Simulation summary

formula & case & method & remark & result \\
\hline
amorphous Si2N2O with 1.7 NH2, 3.4 OH and 3.4 NH per nm² & etch step (*NH)(*O)SiF2 + HF(g) + H2O(g) → (*O)SiF3···*NH2 + H2O(g) (HF adding across the Si-N back bond, with H2O as the proton's relay; once the site has reacted with 1 HF), at the Si that starts bonded to F at 1.58, F at 1.60, O at 1.62 and N at 1.68 Å, 1.18 nm² cell & RPBE//r²SCAN+rVV10 & r2SCAN+rVV10 missed its lab check on barriers; a lower path may exist; its edge-sharing tetrahedra may be unusually reactive; one patch of a glass that a learned potential made; one site of one small amorphous model; other bonds change too; the surface is metastable, as it has a lower form & ΔE‡_rev (adsorbed products → TS) 1.40 eV \\
Si(001)-(2×1):H surface, apart from the reacting sites & reaction SiHCl(g) → SiHCl* (addition to dangling bonds; the Si atom bridges the two sites) at the two atoms of one dimer (bare Ge and bare Ge), lateral cell area of 2.36 nm² & ωB97M-V//r²SCAN+rVV10 & r2SCAN+rVV10 missed its lab check on barriers; a barrierless path may exist; other bonds change too & backward reaction barrier 0.14 eV \\
Si DB backed by three Si atoms near the Si(001)/Si2N2O interface & 1.0 Å into the Si from interface 2, total charge +1, reaction: Si-H + H in a bond of the channel → bare Si + H2 & r2SCAN & one path at one site in one model; the H2 is bound to the site; the same calculation in HSE06 missed its lab check & activation energy for the reverse reaction, Ea,r 0.24 eV \\
V_O near the a-Al2O3/a-InGa3Zn2O8 interface & 0.3 Å into the amorphous InGa3Zn2O8 from interface 1, total charge 0, reaction: the O vacancy + H2 → 2 H on its cations & HISS & one path at one site in one model; the products have a lower arrangement; not checked against measurements & activation energy for the reverse reaction, Ea,r 0.96 eV; energy difference between final and initial states, E_f − Ei 0.58 eV \\
regular O atom near the a-Al2O3/a-InGaZnO4 interface & 1.2 Å into the amorphous Al2O3 from interface 1, total charge +1, reaction: O-H → H on another O, sought towards the channel's middle & HISS & one path at one site in one model; the products have a lower arrangement; not checked against measurements & activation energy for the reverse reaction, Ea,r 1.13 eV; energy difference between final and initial states, E_f − Ei -0.76 eV \\
α-cristobalite SiO2(101) with 4.9 single silanols per nm² & etch step (*O)3GeF + HF(g) + H2O(g) → (*O)2GeF2 + *OH + H2O(g) (HF breaking the Ge-O back bond, with H2O as the proton's relay; Ge in place of the reacting Si atom), 1.63 nm² cell & HSE06-D3(BJ)//r²SCAN+rVV10 with a ωB97M-V cluster correction & r2SCAN+rVV10 missed its lab check on barriers; a barrierless path may exist; a higher saddle may lie on the way; a lower path may exist; the saddle covers only a later part of the step; the saddle covers only part of the step & ΔE‡_rev (adsorbed products → TS) 0.15 eV \\
aminated (001) monoclinic HfO2 covered by 3.8 bridging NH2 and 3.8 bridging OH per square nanometre & etch step *Hf + *OH + HF(g) → *Hf-F + H2O(g) (HF turning OH into H2O), A = 1.06 nm² per surface cell & rev-vdW-DF2//r²SCAN+rVV10 & not checked against measurements; other bonds change too; the surface is metastable, as it has a lower form & barrier for the reverse step, starting from the adsorbed products 0.25 eV; effective activation energy Ea,eff (largest uphill climb from any state to a later one, desorption included) 0.27 eV \\
clean Si(100)-p(2×2) with buckled dimers & reaction Hf(NEtMe)4 → Hf(NEtMe)3* + NEtMe* (dissociative adsorption), lateral cell area of 1.18 nm² & r²SCAN+rVV10 & this method missed its lab check on barriers; a higher saddle may lie on the way; a lower path may exist; crowded by its periodic images; other bonds change too; the saddle may be that of another motion & backward reaction barrier 1.42 eV \\